Calculated properties

Q: What does DD-RSH-CAM give for an indium atom occupying a germanium lattice site (InGe) in alpha-germanium selenide?
A: The nearest-neighbour In–Se distance, charge state +1 is 2.68 Å, the off-centre displacement of the In atom at charge +1 is 0.50 Å, the nearest-neighbour In–Se distance, charge state 0 is 2.73 Å, the off-centre displacement of the In atom at charge 0 is 0.31 Å, the nearest-neighbour In–Se distance, charge state -1 is 2.84 Å and the off-centre displacement of the In atom at charge -1 is 0.38 Å.